Q: What does r2SCANh give for rock-salt AlN (at 15 GPa)?
A: The calculated Eg is 6.6 eV.
As measured, AlN (P63mc) at ambient pressure has a band gap of 5.9 eV.

Q: What does HSE06 give for Rb₂Li₂ThO₄ [C2/m]?
A: The volume per atom is 16 Å³/atom.

Q: What does PBEsol give for In2Ga2N3Sb [R3m]?
A: The volume per atom is 17 Å³/atom.

Q: What does HISS give for SrCuO₆I [P312] (-0.75% uniaxial strain along [1-100])?
A: The magnetic moment per atom is 0.2 μ_B/atom.

Task: estimate the PBEsol result for Zr₂Rh₂BiSb [P-4m2] (remark: doubtful).
Answer: mean clamped-ion dielectric constant 17.46 and n∞ (orientational average) 4.178

Q: What does HISS give for YPdP [P63/mmc] (remark: doubtful: the k-mesh, or the interpolation on it, may be too coarse)?
A: The density of states within about 0.2 eV of the Fermi energy is 0.239 states/eV per atom.

Q: What does PBEsol give for Zn2C [P-3m1]?
A: The E_f is 0.9 eV/atom.

Task: estimate the PET-OMat-S (machine-learned potential) result for AgCu [P6₃/mmc].
Answer: E_f 0.3 eV/atom

Q: What does PET-OMat-S (machine-learned potential) give for Mg3ZnO4 [P-43m]?
A: The volume per atom is 12 Å³/atom.

Task: estimate the r2SCAN result for ZrCoNiZn [F-43m] (+1% uniaxial strain along [111], other dimensions held).
Answer: average nearest-neighbor distance ⟨dNN⟩ 2.607 Å, minimum first-shell coordination distance d_min of Zn 2.606 Å and longest Zn–X distance (X = first-shell neighbor) 2.639 Å

Q: What does AM05 give for CaGe [Cmcm]?
A: The density of states within about 0.2 eV of the Fermi energy is 0.456 states/eV per atom and the Fermi-surface average of vF is 4.070 10⁵ m/s.

Task: estimate the r2SCAN-L result for MgRuGa [Cmcm].
Answer: calculated Eg 0.0 eV

Task: estimate the PBEsol result for CdIr₂Sn₂ [P-3m1].
Answer: lowest zone-center optical phonon frequency (negative if imaginary) 73.71 cm⁻¹

Q: What does PBEsol give for Hg₆S₂Te₃Se [Cm]?
A: The calculated Eg is 0.0 eV.

Q: What does PET-OMat-S (machine-learned potential) give for InGa₂Al₃P₆ [P3m1]?
A: The volume per atom is 22 Å³/atom.

Task: estimate the r2SCAN result for Ga2AlAs3 [P3m1] (remark: doubtful: two programs disagree under PBEsol).
Answer: κL,c(300 K) 31.50 W/m·K

Q: What does MACE-MPA-0 (machine-learned potential) give for Ag₂Bi₂SeTe₃ [C2/m]?
A: The E_f is -0.2 eV/atom.

Task: estimate the r2SCAN result for NaBaAgSnTe4 [I-4].
Answer: effective mass of electrons 0.91 m₀

Q: What does SCAN give for In4GeSb2S [I-42m] (remark: doubtful: it includes the strain energy of another functional's geometry)?
A: The E_f is -0.2 eV/atom.

Q: What does SevenNet-0 (machine-learned potential) give for AlBiO3 [C2/m] (-1% biaxial strain in the (001) plane)?
A: The volume per atom is 12 Å³/atom.

Q: What does PBEsol give for NaNSe3 [R-3c]?
A: The density of states within about 0.2 eV of the Fermi energy is 0.712 states/eV per atom.

Q: What does HSE03 give for Ti2VC2N [C2/m]?
A: The density of states within about 0.4 eV of the Fermi energy is 0.319 states/eV per atom.

Q: What does HSE06 give for VRh [Cmmm] (+4.5% biaxial strain in the (100) plane)?
A: The lowest zone-center optical phonon frequency (negative if imaginary) is 121.9 cm⁻¹.

Task: estimate the PET-OMAD-S (machine-learned potential) result for ZrCu₂Ge [Fm-3m].
Answer: E_f -0.2 eV/atom